Cs2LiRhCl6 (cesium lithium rhodium chloride) (space group Fm-3m, No. 225) | r2SCAN+rVV10 | crystal density 3.91 g/cm³ | cohesive energy (E_coh) 3.46 eV per atom
BaNb2O5 (barium niobium oxide) (space group I-4m2, No. 119) | DFT-r2SCAN | net magnetization 0.00 μB/atom
TlBiF4 (thallium bismuth fluoride) (space group P21/m, No. 11) | rev-vdW-DF2 | heat of formation -2.28 eV per atom
ScOBr (space group Pmmn, No. 59) | r2SCAN+rVV10 | calculated Kane energy EP of the lowest direct interband transition 0.21 eV